crystal, case, functional, remark, result
gaseous GeH2Cl, name: chlorogermyl radical, binary-encounter-Bethe (BEB) theory on G0W0 levels//ωB97X-D3(BJ), not checked against measurements, total electron ionization cross section at 10 eV 0.108 Å²; total electron ionization cross section at 12 eV 0.398 Å²; total electron ionization cross section at 15 eV 1.60 Å²; total electron ionization cross section at 20 eV 3.69 Å²; total electron ionization cross section at 30 eV 6.31 Å²; total electron ionization cross section at 50 eV 7.97 Å²
gaseous SbS2, name: antimony disulfide, binary-encounter-Bethe (BEB) theory on G0W0 levels//ωB97X-D3(BJ), not checked against measurements, total electron ionization cross section at 10 eV 0.214 Å²; total electron ionization cross section at 12 eV 1.46 Å²; total electron ionization cross section at 15 eV 3.95 Å²; total electron ionization cross section at 20 eV 7.21 Å²; total electron ionization cross section at 30 eV 11.0 Å²; total electron ionization cross section at 50 eV 13.0 Å²
gaseous TiCl2I, name: dichloroiodotitanium, binary-encounter-Bethe (BEB) theory on Hartree-Fock orbitals with an ωB97M-V threshold, not checked against measurements; its ionization threshold is unsure, total electron ionization cross section at 10 eV 0.0377 Å²; total electron ionization cross section at 12 eV 0.553 Å²; total electron ionization cross section at 15 eV 2.57 Å²
gaseous SeCl(NH2), name: amidochloroselenium, binary-encounter-Bethe (BEB) theory on G0W0 levels//ωB97X-D3(BJ), not checked against measurements, total electron ionization cross section at 10 eV 0.181 Å²; total electron ionization cross section at 12 eV 0.740 Å²; total electron ionization cross section at 15 eV 2.27 Å²; total electron ionization cross section at 20 eV 4.73 Å²; total electron ionization cross section at 30 eV 7.96 Å²; total electron ionization cross section at 50 eV 10.3 Å²
gaseous WBr6, name: tungsten hexabromide, binary-encounter-Bethe (BEB) theory on G0W0 levels//ωB97X-D3(BJ), not checked against measurements, total electron ionization cross section at 10 eV 0.0616 Å²; total electron ionization cross section at 12 eV 2.39 Å²; total electron ionization cross section at 15 eV 7.81 Å²; total electron ionization cross section at 20 eV 16.1 Å²; total electron ionization cross section at 30 eV 25.5 Å²; total electron ionization cross section at 50 eV 31.4 Å²
gaseous MoF(OH), name: fluoro(hydroxo)molybdenum, binary-encounter-Bethe (BEB) theory on G0W0 levels//ωB97X-D3(BJ), not checked against measurements, total electron ionization cross section at 10 eV 0.271 Å²; total electron ionization cross section at 12 eV 0.782 Å²; total electron ionization cross section at 15 eV 1.78 Å²; total electron ionization cross section at 20 eV 3.63 Å²; total electron ionization cross section at 30 eV 6.08 Å²; total electron ionization cross section at 50 eV 8.18 Å²
gaseous VCl4, name: vanadium tetrachloride, binary-encounter-Bethe (BEB) theory on G0W0 levels//ωB97X-D3(BJ), not checked against measurements, total electron ionization cross section at 10 eV 0.00181 Å²; total electron ionization cross section at 12 eV 0.0932 Å²; total electron ionization cross section at 15 eV 1.99 Å²; total electron ionization cross section at 20 eV 6.15 Å²; total electron ionization cross section at 30 eV 11.5 Å²; total electron ionization cross section at 50 eV 15.7 Å²